trilayer slab of one MoSe2 layer beneath two WSe2 layers with atomic planes in the sequence AbA CaC AcA from bottom to top, sites labeled bottom to top, uppercase for anions and lowercase for cations, strained to the same lattice parameter
functional: rev-vdW-DF2 with spin-orbit coupling
remark: not checked against measurements
fraction of the CBM probability density in layer 2 from the bottom: 49 %
fraction of the CBM probability density in layer 3 from the bottom: 12 %

MoS2/WS2/MoS2 van der Waals heterostructure with the stacking sequence AbA/BcB/AbA, sites labeled bottom to top, uppercase for anions and lowercase for cations, strained to the same lattice parameter
functional: rev-vdW-DF2 with spin-orbit coupling
remark: not checked against measurements
fraction of the CBM probability density in layer 2 from the bottom: 26 %
fraction of the CBM probability density in layer 3 from the bottom: 37 %